Formula & System & Method & Remark & Result \\
\hline
thermal ALD of CoSi2 on Si-terminated CoSi2(111) from Co(iPr-amd)2, then SiH4, then H2 & doses: 10 Pa for 2 s then 100 Pa for 10 s then 100 Pa for 10 s, with 5 s purges, iPr-amd: N,N'-diisopropylacetamidinate & a mean-field microkinetic model on rev-vdW-DF2 (worse than guessing on published processes) & this model missed its lab check; growth from the precursor alone may be false; the precursor already loosens a ligand as it lands; the model has no sink for the precursor's carbon, so any that stays limits growth; saturation is unsure, as dense layers rebuild the surface; self-limited growth, with solid Si3N4 favoured; the amount may depend on the film's assumed reach; growth that counts as self-limited may still rise with the dose & net Co growth per cycle (400 °C) 15 atoms/nm²; net Si growth per cycle (400 °C) 30 atoms/nm² \\
Co thermal ALD process CoH(PF3)4/1,3-cyclohexadiene on Co(0001) & doses: 10 Pa for 2 s then 100 Pa for 10 s, with 5 s purges, chd: 1,3-cyclohexadiene & a mean-field microkinetic model on rev-vdW-DF2 (worse than guessing on published processes) & this model missed its lab check; unlimited, CVD-like growth from an endless supply of gas, with solid C favoured; not yet steady & net Co growth per cycle (100 °C) 0.16 atoms/nm² \\